We ran r²SCAN+D3(BJ) on the (100) surface of CdVO3 in Pnma (14.3 Å film) and found that its net spin moment is 0.2 μ_B/atom.